Computed values

1. MgO (space group Fm-3m), Pd on Mg's site, charge -1, spin 1/2, about D4h symmetry: r2SCAN on HSE06 geometries spin population summed over all Mg atoms 0.00 electrons, spin population summed over all O atoms 0.25 electrons, spin population summed over all Pd atoms 0.75 electrons